| Formula | System | Theory | Remark | ¹⁷O quadrupolar coupling constant C_Q [MHz] |
|---|---|---|---|---|
| amorphous InGaZnO4 (a-InGaZnO4) | O atom (bonded to 2 In and 1 Ga at 1.92 to 2.12 Å), melt-quench model no. 6, without defects | HSE06 on r²SCAN geometries | such values missed their lab check; a learned potential made the glass | 5.57 |